Ta2MoIr (space group Fm-3m) by HSE06 => formation energy -0.52 eV per atom
LaSrPS (space group R3m, #160) by SevenNet-0 (machine-learned potential) => formation energy -1.80 eV per atom
GaTi4Si (space group I422, #97) by WC => formation energy -0.51 eV per atom
MoTa2Si (space group P42/mmc, #131) by LDA (remark: doubtful: it includes the strain energy of another functional's geometry) => formation energy -0.36 eV per atom
Li2KSbSe4 (space group I-42m, #121) by mBEEF => formation energy -0.94 eV per atom
Li5NCl2 (space group Immm, #71) by PET-OMAD-S (machine-learned potential) => formation energy -1.15 eV per atom
ZnAg2SiTe4 (space group I-42m, #121) by HSE06 => formation energy -0.26 eV per atom
Zn2AgAu2Ca (space group P-3m1, #164) by LDA => formation energy -0.44 eV per atom
GaInFeMn (space group Pmmm, #47) by r2SCAN => formation energy 0.02 eV per atom
HgZn2Te3 (space group I212121, #24) by HSE06 (remark: doubtful: it includes the strain energy of another functional's geometry) => formation energy -0.35 eV per atom
Sb4Al4NAs7 (space group R3m) by r2SCAN => formation energy -0.07 eV per atom
Co6MoTa (space group P4/mmm, #123) by MACE-MPA-0 (machine-learned potential) => formation energy -0.12 eV per atom
Y2Ga2AlAs5 (space group R3m) by PET-MAD-S 1.6 (machine-learned potential) => formation energy -0.68 eV per atom
CdCa2O3 (space group Immm, #71) by r2SCAN => formation energy -2.60 eV per atom
Mg4SSeTe2 (space group R3m, #160) by PBEsol => formation energy -1.02 eV per atom
SnInAu2Sb2 (space group R3m, #160) by RPA@r2SCAN (remark: doubtful: it includes the strain energy of another functional's geometry) => formation energy 0.00 eV per atom